Computed values

formula & space group & case & method & remark & result \\
\hline
low-density non-crystalline InGaZnO$_{4}$ (mass density 4.75 g/cm³) & - & O atom (bonded to 2 In and 1 Zn at 1.83 to 2.20 Å), quenched structure 8, no defects & LAK on r2SCAN geometries & such values missed their lab check; a learned potential made the glass & quadrupole coupling C_Q of ¹⁷O 3.94 MHz \\
monoclinic HfO$_{2}$(-111) fluorinated to 18.3 F atoms/nm² & - & O atom (bonded to Ru, and to Hf of the surface) of intact adsorbed RuO4, at a coverage of 0.76/nm² & r2SCAN ΔSCF on r2SCAN+rVV10 geometries & not checked against measurements; the surface is metastable, as it has a lower form; a bond of the surface opens; less sure, as electrons probably drifted into a level that the hole pulls down & core-level O 1s binding-energy shift (relative to O bonded to Ru in gaseous RuO4) -0.22 eV; final-state (screening) part of the O 1s shift (relative to O bonded to Ru in gaseous RuO4) -1.23 eV \\
amorphous SiO2 with 4.1 OH per nm² & - & reaction [C4H10O3P]* + Ru(PhEt)(Et-chd) → [C4H10O3P]Ru(PhEt)* + Et-chd (Ru(PhEt)(Et-chd) = (1-ethyl-1,4-cyclohexadiene)(ethylbenzene)ruthenium) at a full inhibitor layer of butylphosphonic acid (bound by BuPO3H2 + OH* → PC4H10O3* + H2O; 3.4 per nm²), 1.45 nm² cell & HSE06-D3(BJ)//r2SCAN+rVV10 & not checked against measurements; one patch of a glass that a learned potential made; the slab has a lower form & reaction energy (from the separated reactants to the separated products) 2.65 eV \\
gas-phase dissociation MoMeCl2 → MoCl2 + CH3 & - & - & PBE0-D3(BJ)//ωB97X-D3(BJ) & not checked against measurements & bond dissociation energy at 0 K 2.45 eV \\
one adsorbed Ir atom at an A-type step (square microfacet) of Ir(111) with an alternating Ir–Si step edge & - & - & transition-state theory on RPBE with r2SCAN+rVV10's prefactor & the same calculation in r2SCAN+rVV10 missed its lab check on barriers; the added element's arrangement is assumed; the prefactor is assumed, and may be tenfold off & rate per path of descending the step by a hop (25 °C) 4.5e+08 s⁻¹; rate per path of descending the step by a hop (100 °C) 2.6e+09 s⁻¹; rate per path of descending the step by a hop (250 °C) 2e+10 s⁻¹; rate per path of descending the step by a hop (400 °C) 6.2e+10 s⁻¹ \\
zinc-blende Ge$_{0.5}$Si$_{0.5}$ & - & $\mathrm{Ru_{Ge}}$, modeled as ordered, uncharged defect & HSE06 (partly with r2SCAN force constants) + T-matrix and Boltzmann transport & the same calculation in r2SCAN missed its lab check; from a small supercell, whose images affect the defect strongly; the real, disordered material conducts heat much less well & lattice thermal conductivity at 300 K (1e17 defects/cm³) 133 W/(m K); lattice thermal conductivity at 300 K (1e18 defects/cm³) 131 W/(m K); lattice thermal conductivity at 300 K (1e19 defects/cm³) 121 W/(m K); lattice thermal conductivity at 300 K (1e20 defects/cm³) 82.1 W/(m K); lattice thermal conductivity at 300 K (1e21 defects/cm³) 35.8 W/(m K) \\
one added water molecule (whole or as two hydroxyls) in amorphous In-Ga oxide (In:Ga = 2:1) & - & at a site beside a void where it rests at charge 0 as two hydroxyls, with O bonded to Ga at 1.88 Å, Ga at 1.98 Å, and O bonded to In at 2.14 Å, In at 2.20 Å, Fermi level at the conduction band minimum, against water vapour & HSE06 (relaxed in HSE06) & a learned potential made the glass; not checked against measurements, and a related check on crystals missed; without dispersion; one site in one model & formation energy (charge 0) -1.32 eV \\
elementary step MoCl$_{5}$* + B* ⟶ MoCl$_{4}$* + BCl* on B-precovered Mo(110) at 23.2 B per nm² & - & slab cell with a surface area of 1.12 nm² & harmonic transition-state theory on RPBE//rev-vdW-DF2 & an adsorbed state may be short-lived; the barrier may be too low, as DFT didn't follow the whole path; DFT didn't follow the whole path & log10 of the backward rate constant in s⁻¹ (300 °C, per site at unit coverages) -11.9 \\
gas-phase dissociative ionization e⁻ + SnMe3(OAc) → SnMe2(OAc)⁺ + CH3 + 2 e⁻ & - & - & r2SCAN-D4//ωB97X-D3(BJ) & not checked against measurements & thermochemical threshold energy at 0 K 8.59 eV \\
gaseous TaF & - & name: tantalum monofluoride & binary-encounter-Bethe (BEB) theory on Hartree-Fock orbitals with an ωB97M-V threshold & not checked against measurements; its ionization threshold is unsure; Hartree-Fock's electronic state may differ from DFT's & total electron-impact ionization cross section at 50 eV 6.17 Å²; total electron-impact ionization cross section at 70 eV 6.28 Å²; total electron-impact ionization cross section at 100 eV 6.01 Å²; total electron-impact ionization cross section at 200 eV 4.79 Å²; total electron-impact ionization cross section at 500 eV 2.88 Å²; total electron-impact ionization cross section at 1000 eV 1.77 Å² \\
C adatom on Co(0001) & - & - & transition-state theory on r2SCAN+rVV10 with RPBE's prefactor & this method missed its lab check on barriers; only a scale, as the barrier is under 3 kT & rate per path of hopping in the easiest direction (400 °C) 7.7e+11 s⁻¹ \\
gas-phase dissociation Cu(vtms) → Cu + SiMe3(vinyl) & - & vtms: vinyltrimethylsilane & B2GP-PLYP-D3(BJ)//ωB97X-D3(BJ) & not checked against measurements & bond dissociation energy at 0 K 0.41 eV \\
otherwise clean Si(001)-2×1, strained by −1.5% in its plane & - & reaction SiH2Cl* → SiH2* + Cl* (decomposition of an adsorbed fragment; the group's Cl moves to a surface Si atom that is three or more bonds from its site, and its Si atom bonds to a surface Si atom that is two bonds from its site) at the two atoms of one dimer (Si-SiH2Cl and Si-Cl), 2.29 nm² cell & transition-state theory on r2SCAN+rVV10 & this method missed its lab check on barriers; a state with two lone dangling bonds may have a lower, spin-polarized form & log10 of the rate constant of crossing the barrier in s⁻¹ (400 °C) 7.7; log10 of the rate constant of crossing the barrier in s⁻¹ (600 °C) 8.6; log10 of the rate constant of crossing the barrier in s⁻¹ (800 °C) 9.2; log10 of the rate constant of crossing the barrier in s⁻¹ (1000 °C) 9.6 \\
initially bare MgO(100) surface at HCl coverage of 2.8 nm⁻² & - & 1.41 nm² slab cell & r2SCAN+rVV10 & a rebuilt layer, which a real surface needn't reach & number of broken back bonds in the cell 5 \\
gas-phase reaction SiCl3(O2CH) → SiCl3 + O2CH & - & - & r2SCAN-D4//PBE0-D3(BJ) & not checked against measurements & bond dissociation enthalpy at 298 K 431.7 kJ/mol \\
Cs adatom on a free-standing 1T-PtSe$_{2}$ monolayer containing a single top-layer Se vacancy & - & - & rev-vdW-DF2 on r2SCAN+rVV10 geometries & the same calculation in r2SCAN+rVV10 missed its lab check & binding energy (at its deepest site, against the free atom, positive if bound) 2.86 eV; energy relative to the free atom (at the transition state for passing through) 2.19 eV; energy relative to an adatom on the pristine sheet (at its deepest site) -0.91 eV; energy relative to an adatom on the pristine sheet (at the transition state for passing through) 4.14 eV \\
gas-phase dissociative ionization e⁻ + IrMeF → IrMe⁺ + F + 2 e⁻ & - & - & B2GP-PLYP-D3(BJ)//ωB97X-D3(BJ) & not checked against measurements; a ground state's spin is unsure & thermochemical threshold energy at 0 K 12.34 eV \\
gaseous SiH2ClBr⁺ & - & doublet, cation of: bromochlorosilane & ωB97X-D3(BJ) & - & Hirshfeld charge on the Si atom 0.51 e; Hirshfeld charge on each H atom 0.00 e; Hirshfeld charge on the Cl atom 0.14 e; Hirshfeld charge on the Br atom 0.35 e; Hirshfeld spin population on the Si atom 0.01; Hirshfeld spin population on each H atom 0.00 \\
reconstructed hydroxylated hexagonal La$_{2}$O$_{3}$(0001) with OH groups after adsorption of 3.3 HF/nm² & - & 1.20 nm² slab cell & r2SCAN+rVV10 & a rebuilt layer, which a real surface needn't reach & mean Bader charge before the modification (surface La bonded to 1 F of the added atoms) 2.12 e; mean Bader charge after the modification (surface La bonded to 1 F of the added atoms) 2.17 e; mean length of the intact back bonds to O before the modification (surface La bonded to 1 F of the added atoms) 2.448 Å; mean length of the intact back bonds to O after the modification (surface La bonded to 1 F of the added atoms) 2.462 Å \\
gaseous GeH3(SH) & - & name: (sulfanyl)germane & CCSD(T)//ωB97X-D3(BJ) & not checked against measurements; the ion is at best metastable & adiabatic electron affinity -0.20 eV; anion vertical detachment energy 1.39 eV \\
IrSi (iridium monosilicide) & Pnma & (1 0 2) surface, outer planes as cut: Ir/Si/Ir/Si at depths of 0.0/0.6/0.9/1.0 Å, axes: 5.6 × 3.3 × 6.3 Å & rev-vdW-DF2 & not checked against measurements & surface energy 2.42 J/m² \\
Pt(111) (clean) vs. a-HfO$_{2}$ (6.7 OH nm⁻²) & - & initial uptake of tetrakis(dimethylamido)hafnium after the inhibitor (dimethylamino)trimethylsilane (100 Pa; a full layer wherever it stays), 10 Pa precursor partial pressure & transition-state theory on rev-vdW-DF2//r2SCAN+rVV10 (no better than guessing on published processes) & this method missed its lab check on sticking probabilities; first steps on ideal surfaces, not a film's selectivity; one patch of a glass that a learned potential made; the limits are for a further step that takes 1 s or no time; this approach missed its lab check on selectivity; uptake on HfO2 is rough; uptake on Pt(111) is rough & lower limit of log10 of the uptake rate on Pt(111) over that on HfO2 (150 °C) -4.6; lower limit of log10 of the uptake rate on Pt(111) over that on HfO2 (250 °C) -3.5; upper limit of log10 of the uptake rate on Pt(111) over that on HfO2 (150 °C) 8.3; upper limit of log10 of the uptake rate on Pt(111) over that on HfO2 (250 °C) 6.8 \\
rutile titanium(IV) oxide & - & $\mathrm{Ga_{Ti}}$, charge +1, spin 1, about Cs symmetry, nucleus: O with 2 Ti at 1.89 to 1.99 Å and 1 Ga at 1.97 Å, 2.77 Å from the atom with the most spin, mean of 2 alike & r2SCAN on HSE06 geometries & - & quadrupole coupling eQVzz/h of ¹⁷O -2.72 MHz; net spin on the atom (in its Voronoi cell) 0.039 electrons \\
B–Rh pair (neutral atoms, isolated) & - & lowest electronic state found, relative to the separated-atom limit & scalar-relativistic r2SCAN & not checked against measurements & interaction energy (0.9 Å apart) 49.11 eV; interaction energy (1 Å apart) 25.55 eV; interaction energy (1.1 Å apart) 11.94 eV; interaction energy (1.2 Å apart) 4.016 eV; interaction energy (1.3 Å apart) -0.611 eV; interaction energy (1.4 Å apart) -3.250 eV \\
a-SiO$_{2}$ with OH:Si = 1:6 (Si$_{36}$O$_{75}$H$_{6}$ cell) & - & reaction Si-OH + HCl → Si-Cl + H2O of one molecule with one Si-OH bond, for one reaction site picked to give a low-energy transition state, where O joining 1 H and 1 Si at 125° is displaced from Si bonded to 4 O, breaking a 1.61 Å bond & transition-state theory on r2SCAN+rVV10 & not checked against measurements; the glass is a bond-switching model; the highest of 2 saddles; no tunnelling or back reaction & log10 of the prefactor in s⁻¹ (including the zero-point term, 25 °C) 11.2; log10 of the rate constant in s⁻¹ (once the molecule is beside the bond, 400 °C) 4.6; log10 of the rate per bond in s⁻¹ (in equilibrium with the gas at 1 bar, 400 °C) -0.3; log10 of the prefactor in s⁻¹ (including the zero-point term, 400 °C) 11.5; log10 of the rate constant in s⁻¹ (once the molecule is beside the bond, 900 °C) 7.6; log10 of the rate per bond in s⁻¹ (in equilibrium with the gas at 1 bar, 900 °C) 2.0 \\
w-aluminium nitride & - & $\mathrm{O_{N}}$-$\mathrm{Ge_{Al}}$ complex, most stable geometry for each charge state & DD-r2SCAN & the pair may not be bound; its two charges lie on unlike sites or axes; not checked against measurements & transition level above valence band (+2/0) 3.63 eV; pressure coefficient of the transition level's height above the valence band (+2/0) 15 meV/GPa; pressure coefficient of the transition level's depth below the conduction band (+2/0) 29 meV/GPa \\
TiN(111), with a full layer of O in the places of the next N, and H on one O in three, carrying the product of O-H* + RuCp2 → O-Ru(C5H5)* + CpH & - & reaction Ru(C5H5)* + H2 → RuH* + CpH, 0.93 nm² cell, gas at 10 Pa & transition-state theory on r2SCAN+rVV10 & not checked against measurements; a higher saddle may lie on the way; an unconfirmed saddle; its electronic state is in doubt; the saddle covers only an earlier part of the step; with estimated vibrations & Arrhenius activation energy of the reaction from the adsorbed state (250 °C) 1.99 eV; log10 of the prefactor of the reaction from the adsorbed state in s⁻¹ (250 °C) 11.7; log10 of the rate constant of the reaction from the adsorbed state in s⁻¹ (250 °C) -7.5; log10 of the reaction probability per collision (250 °C) -27.0 \\
(0001) surface of β-Si$_{3}$N$_{4}$ with 6.0 NH$_{2}$ nm⁻² and 6.0 NH nm⁻² & - & etch step (*N)2(*NH)SiF + COF2(g) → (*N)2SiF2 + *NH(COF) (COF2 breaking the Si-N back bond (to *NH)), 1.50 nm² slab cell & r2SCAN+rVV10 & not checked against measurements; other bonds change too & reaction energy (from the separated reactants to the product, at the best site found) 0.60 eV \\
*CH$_{3}$C(CH)OH → *CH$_{2}$C(CH)OH + *H over Ru(0001) & - & - & RPBE//rev-vdW-DF2 & - & activation barrier from the adsorbed reactant 0.71 eV \\
aqueous hydrolysis of the Si-N bond of Si(NH$_{2}$)$_{2}$F-NHSiH$_{3}$ (Si3N4 cluster model) assisted by ethylenediamine (EDA) & - & 3 additional explicit water molecules, 1 M etchant, associative mechanism & ωB97M-V/C-PCM//B3LYP-D4 & this method missed its lab check; probably overstates the barrier, as another protonated group would leave first; ωB97M-V's Si-N barriers are far below those from measured etch rates & Gibbs energy barrier at 25 °C (largest rise from the reactants or any minimum reached first, even off the path) 69.8 kJ/mol; log10 of the Eyring rate per bond in s⁻¹ (25 °C, 1 mol/L of etchant) 0.6 \\
reaction Mo(CO)3(g) + e⁻ → Mo(CO)2(g) + CO⁺(g) + 2e⁻ & - & - & PBE0-D3(BJ)//ωB97X-D3(BJ) & not checked against measurements; a ground state's spin is unsure & thermochemical threshold energy at 0 K 16.67 eV \\
ordered Ga$_{0.125}$Al$_{0.875}$N & Cm & $\mathrm{Co_{i}}$, ordered alloy & DFT (r2SCAN) & - & distance from the Co atom to its nearest neighbour, N (charge +3) 2.01 Å; distance from the Co atom to its nearest neighbour, N (charge +1) 2.07 Å; distance from the Co atom to its nearest neighbour, N (charge 0) 1.86 Å; distance from the Co atom to its nearest neighbour, N (charge -1) 1.91 Å \\